| Crystal | Space group | System | Theory | Remark | Result |
|---|---|---|---|---|---|
| BiPd5Mg4 | No. 123 | (110)-oriented surface, film thickness 9.1 Å | r2SCAN meta-GGA | doubtful | density of states within about 0.2 eV of the Fermi level 0.410 states/eV per atom |
| SmCoSb2 | P4/nmm | (100) surface, 8.6 Å film | GGA-PBEsol | - | density of states within about 0.2 eV of the Fermi level 2.617 states/eV per atom; spin polarisation near the Fermi level 87.12 %; largest spin moment on one atom 5.617 μB |
| Al3Ga2Zn2 | No. 12 | (100)-oriented surface, film thickness 5.7 Å | GGA-PBEsol | doubtful | density of states within about 0.2 eV of the Fermi level 0.314 states/eV per atom |
| LaY4Ag | P4/mmm | (110) surface, 10.1 Å film | HISS+SOC | - | density of states within about 0.2 eV of the Fermi level 1.046 states/eV per atom |